{"compound": "PbLi₂GeO₄", "space_group": "I4̄2m", "method": "r²SCAN", "average volume per atom [Å^3/atom]": 12.1}
{"compound": "Zn₂SrK₂O₄", "space_group": "C2/m", "method": "r²SCAN", "average volume per atom [Å^3/atom]": 16.9}